Simulation summary

r2SCAN+rVV10 predicts that As1 Cr1 S4 (No. 12) has a magnetization M of 0.00 μB per atom.
r2SCAN gives Ga8 Mn4 Y1 (No. 139) a magnetization M of 0.00 μB per atom.
r2SCAN gives Al1 Fe1 Ge1 (No. 129) a magnetization M of 0.00 μB per atom.
r2SCAN predicts that Co1 La1 N3 (No. 2) has a magnetization M of 0.00 μB per atom.
r2SCAN+U predicts that Fe3 Ni2 O24 P6 Sn1 (No. 146) has a magnetization M of 0.52 μB per atom.
r2SCAN+rVV10 predicts that Na2MnThSe4 (P2/m) has a magnetization M of 0.00 μB per atom.
r2SCAN+U predicts that Ba3CuNb2O9 (C2/m) has a magnetization M of 0.00 μB per atom.
r2SCAN gives Ba2LaRhO6 (C2/m) a magnetization M of 0.20 μB per atom.
r2SCAN+U predicts that KFeIrO6 (C2) has a magnetization M of 0.00 μB per atom.
r2SCAN gives Gd1 Ge1 Ir1 (No. 62) a magnetization M of 0.00 μB per atom.
r2SCAN+U+rVV10 predicts that Cl8 Mn3 Tl2 (No. 12) has a magnetization M of 0.00 μB per atom.
r2SCAN gives Al4 Fe1 Sc2 Si2 (No. 139) a magnetization M of 0.00 μB per atom.
r2SCAN predicts that Ca5 Y1 (No. 8) has a magnetization M of 0.00 μB per atom.
r2SCAN+U gives Co2 F8 Pb1 (No. 121) a magnetization M of 0.00 μB per atom.
r2SCAN gives O7 P2 Tc1 (No. 4) a magnetization M of 0.00 μB per atom.
r2SCAN gives C1 Ti6 Zn1 (No. 148) a magnetization M of 0.18 μB per atom.
r2SCAN predicts that La2 Mn1 Rh4 Sb3 (No. 115) has a magnetization M of 0.03 μB per atom.
r2SCAN predicts that As1 Sb2 Sc5 (No. 62) has a magnetization M of 0.08 μB per atom.
r2SCAN+rVV10 predicts that As1 Ba6 P2 (No. 12) has a magnetization M of 0.11 μB per atom.
r2SCAN+rVV10 predicts that Co1 Cs1 Np1 Se3 (No. 63) has a magnetization M of 0.00 μB per atom.
r2SCAN predicts that Y2Co2Al (Cmmm) has a magnetization M of 0.00 μB per atom.
r2SCAN predicts that Ir1 Nb2 Ti8 (No. 12) has a magnetization M of 0.00 μB per atom.
r2SCAN+rVV10 predicts that Y4SbP2 (Cmcm) has a magnetization M of 0.00 μB per atom.
r2SCAN+rVV10 gives Pa1 Sc2 Se6 Tl2 (No. 12) a magnetization M of 0.00 μB per atom.